First-principles data

When K_i in ordered In0.5Al0.5P (space group P-4m2) is calculated with r2SCAN meta-GGA, the shortest K–Al separation, defect charge +1 is 2.72 angstrom.